DFT results

| Formula | Space group | Case | Method | Result |
|---|---|---|---|---|
| CdZn₃Se₄ (cadmium zinc selenide) | R3m | - | PBEsol | lowest optical phonon frequency at Γ (imaginary shown as negative) 33.08 cm-1; direction-averaged lattice contribution to the thermal conductivity at 300 K 6.407 W m⁻¹ K⁻¹; 300 K lattice thermal conductivity (LTC) transverse to the c axis 7.106 W m⁻¹ K⁻¹; Tr(κL)/3 at 300 K with zero isotopic mass variance 6.605 W m⁻¹ K⁻¹ |
| K2CoF2Br2 | C2/m | +2% biaxial strain in the (001) plane | r2SCAN | highest spin magnetic moment among all atomic sites 2.562 Bohr magnetons; average in-plane stress (tensile positive) 0.920 GPa |
| AgCuHgSe₄Si | I4̄ | - | PBEsol | volume per atom 23.5 Å³/atom |
| intermetallic Nb₅W | C2/m | - | PBEsol | average nearest-neighbor distance 2.789 Å; lattice parameter along the a axis 10.30 Å; cell length b 3.237 Å; lattice parameter c 6.506 Å; conventional-cell β 108.6 °; mean distance d_avg of the 14 nearest atoms from the Nb site 3.003 Å |
| Ag₂SSe₃SiZn | P1 | - | LDA | volume per atom 21.8 Å³/atom |
| O₂S₂Ti₃Zr | P3m1 | cell parameters taken from ZrTi₃C₂S₂ | r²SCAN-L | N(E) within ~0.2 eV of EF 0.729 states/eV per atom |
| Zr6NiGa2 | P-62m | - | PET-MAD-S 1.6 (machine-learned potential) | volume per atom 20.0 Å³/atom |
| Cu₂GeS₂Te | Imm2 | -2% [010] uniaxial strain | HSE12s | computed Eg 1.15 eV |
| BaPt3P | P4mm | - | PBEsol | volume per atom 18.8 Å³/atom |
| intermetallic W₅Mo | P4/mmm | - | r2SCAN | ab-plane electron-phonon resistivity at 300 K 5.472 μΩ-cm; phonon-induced electrical resistivity in the c direction at 300 K 5.507 μΩ-cm; λep 0.278; mean free path le of conduction electrons at 300 K 17.07 nm |
| AlB2-type ZrB2 | P6/mmm | - | HSE12s | N(E) within ~0.4 eV of EF 0.083 states/eV per atom |
| intermetallic Ca₂ReNi₂ | C2/m | - | PET-OMat-S (machine-learned potential) | bulk elastic modulus 74 GPa |
| Cd₃Zn₂Te₅ (cadmium zinc telluride) | I4̄m2 | - | PBEsol | C13 37.45 GPa; C33 59.49 GPa; C44 23.10 GPa; Poisson's ratio νH in the Hill approximation 0.329; vL (polycrystal) 3.403 km/s; isotropic aggregate VS 1.716 km/s |
| GeSi₂ | I4₁/amd | - | r2SCAN | lowest optical phonon frequency at Γ (imaginary shown as negative) 105.4 cm-1; direction-averaged lattice contribution to the thermal conductivity at 300 K 71.29 W m⁻¹ K⁻¹; 300 K lattice thermal conductivity (LTC) transverse to the c axis 81.83 W m⁻¹ K⁻¹ |
| intermetallic Pt₅Ag₃ | R3̄m | - | r2SCAN | volume per atom 15.8 Å³/atom |
| FeCo₂PdN (iron cobalt palladium nitride) | P4/mmm | sheared by +1.12% between the [110] and [001] axes | HSE06 | computed Eg 0.00 eV |